First-principles data

With r²SCAN, we obtain for Zr₂NbO₆ (Immm) (at 4 GPa) an average DOS within approximately ±0.2 eV of the Fermi level of 0.627 states/eV per atom.
With PBEsol, we obtain for Co₂Ta (Fd3̄m) an average DOS within approximately ±0.2 eV of the Fermi level of 1.399 states/eV per atom, a degree of spin polarisation around E_F of -16.28 %, an isotropic shear modulus μ (Hill approximation) of 139.4 GPa, an E_Hill of 357.1 GPa, a single-crystal elastic constant C11 of 427.6 GPa and a single-crystal elastic constant C12 of 193.5 GPa.
With PBEsol, we obtain for SnIn₂PdAu₄ (Pmm2) (remark: doubtful: the k-mesh, or the interpolation on it, may be too coarse) an average DOS within approximately ±0.2 eV of the Fermi level of 0.319 states/eV per atom.
Calculations on an isolated sheet of MoNbS₃Se (ε_biax = -0.5% in plane) with PBEsol yield an average DOS within approximately ±0.2 eV of the Fermi level of 0.596 states/eV per atom, an energy relative to the unstrained structure of 0.853 meV atom⁻¹ and an average in-plane stress σ_2D (+ tensile, − compressive) of -0.738 N/m.